Calculated properties

W(110) with a single W adatom, prior to any reaction with the substrate by r²SCAN+rVV10 (remark: this method missed its lab check) => binding energy against the free atom (positive if bound) 6.90 eV
single W adatom on β-Si3N4(0001) with 6.0 Si-H and 6.0 NH per nm², any adsorbate–surface reaction included by HSE06+D3(BJ)//r²SCAN+rVV10 (remark: the same calculation in r2SCAN+rVV10 missed its lab check; it reacts with the surface, and a lower structure may well be missing) => binding energy against the free atom (positive if bound) 2.02 eV